Calculated properties

When rutile TiO2 codoped with 1 Al_Ti and 1 F_O per 8 f.u. (lowest-energy arrangement considered, (101) film with in-plane lattice parameters fixed to those of SnO2, SG P1, axes as in ideal rutile) is calculated with r2SCAN+rVV10 (remark: this method missed its lab check; for one orientation of the dopants; the cell is polar, so this may be a frozen ferroelectric's response; r2SCAN+rVV10 missed a lab check of how strain shifts anatase's soft mode; undoped rutile TiO2 comes out much too soft), the frequency of the soft mode polarized along a is 179 cm^-1, the soft-mode wavenumber along b is 171 cm^-1, the c-axis soft-mode frequency is 91 cm^-1, the soft-mode share of the a-axis lattice permittivity is 0.57, the Δε_soft/ε_ion along b is 0.53 and the soft-mode fraction of the ionic dielectric constant along c is 0.41.
We ran PBEsol on Hf-substituted rutile TiO2 (1 Hf_Ti per 8-f.u. cell) ((001) epi film, biaxial strain 0%, SG C2/m, ideal rutile axes a ≤ b) (remark: the same calculation in r2SCAN+rVV10 missed its lab check; r2SCAN+rVV10 missed a lab check of how strain shifts anatase's soft mode; undoped rutile TiO2 comes out much too soft) and found that its frequency of the soft mode polarized along a is 43 cm^-1, its soft-mode wavenumber along b is 43 cm^-1, its c-axis soft-mode frequency is 68 cm^-1, its soft-mode share of the a-axis lattice permittivity is 0.20, its Δε_soft/ε_ion along b is 0.20 and its soft-mode fraction of the ionic dielectric constant along c is 0.63.